Computed values

Sc4NiC2 (space group Cmcm) was studied in r2SCAN meta-GGA, where its Bader volume averaged over Sc sites equals 11.2 Å³, its Bader volume averaged over Ni sites equals 26.9 Å³ and its Bader volume averaged over C sites equals 18.7 Å³.
Within r2SCAN meta-GGA, PbRhIO6 (space group P312) is found to have an in-plane (ab) electron effective mass of 0.67 mₑ and an electron effective mass along [001] of 0.74 mₑ.
Within r2SCAN meta-GGA, LiY3S4 (space group Pm-3m) is found to have a Bader volume averaged over Li sites of 3.9 Å³, a Bader volume averaged over Y sites of 14.9 Å³ and a Bader volume averaged over S sites of 29.2 Å³.
Y4SnBiN (space group Cmcm) was studied in r²SCAN+rVV10, where its N(EF) equals 0.41 per eV per atom.
Within r2SCAN meta-GGA, RbScSn2F8 (space group P-1) is found to have a closest Sc–F contact distance of 2.00 Å, a closest Sn–F contact distance of 2.04 Å and a closest Rb–F contact distance of 2.80 Å.
Within r²SCAN+U, NaCoCrF6 (space group P-31c) is found to have a calculated band gap Eg of 4.10 eV.
Within r2SCAN meta-GGA, YRhIrGe2 (space group I-4m2) is found to have a N(EF) of 0.39 per eV per atom.
FrFeMo2O8 (space group P-3) was studied in r²SCAN+U, where its net magnetization equals 0.00 μ_B/atom.